Calculated properties

Compound, Space group, Theory, Remark, Total magnetic moment per atom [μB/atom]
CsSmW2O8, C2/c, r²SCAN, 4f moments left out, 0.00
PrIrSb, Pnma, r²SCAN, 4f moments left out, 0.00
K2Te2O5, P2_1/c, r²SCAN, -, 0.00
perovskite YGaO3, Pnma, r²SCAN, -, 0.00
TaW, Fd-3m, r²SCAN, -, 0.00
PdBr, R-3m, r²SCAN+rVV10, -, 0.00
Y2CuTe, Cmcm, HSE06, -, 0.00
Ba3LaMn2O8, Amm2, r²SCAN, the magnetic order is undecided, 0.50
Mg15HgCd8Te8Se16, P1, HSEsol, -, 0.00
spinel MgCr2O4, -, r²SCAN+U, -, 0.00
Y3Au4Ga4, Immm, r²SCAN, -, 0.00
ScAuAl, P-62c, r²SCAN+rVV10, -, 0.00
Ca5Pt2, C2/c, r²SCAN, -, 0.00
Sr4Ca11CrO16, I4/mmm, r²SCAN0, the magnetic order is undecided, 0.12
BaSeF6, P1, r²SCAN, -, 0.00
MnFeAl12, Amm2, r²SCAN, -, 0.00
Cs2NiAs2, Cmcm, r²SCAN, -, 0.00
Tl3BO3, P6_3/m, r²SCAN+rVV10, -, 0.00
Bi7Al8W(BO3)16, C2, r²SCAN, the magnetic order is undecided, 0.04
CaHf7O15, P1, r²SCAN, -, 0.00
Pd7Au, Fm-3m, r²SCAN, -, 0.28
AcMg4Ga2, Cmmm, r²SCAN, -, 0.00
PrTeI, Pmmn, HSE06+D3, 4f moments left out, 0.00
CrMoF6, R-3, r²SCAN+U, -, 0.00